First-principles data

monoclinic HfO2(-111) hydroxylated to 2.3 bridged and 2.3 terminal OH groups/nm², surface Hf atom (bonded to 6 O, and to F of the adsorbate; 1.6 Å below the adsorbate-free surface's top heavy atom) beside intact adsorbed SiMe3F, surface concentration Γ = 0.76 nm⁻²; PBEsol ΔSCF on r²SCAN+rVV10 geometries (remark: its lab check passed, but had no case like this; its calibration, in a metal, may not carry over; at best metastable, as a reacted form is lower; less sure for a transition metal in a compound); Hf 4f7/2 core-level binding energy (CLBE, from the surface's pre-adsorption vacuum level, aligned to one measured peak) 21.31 eV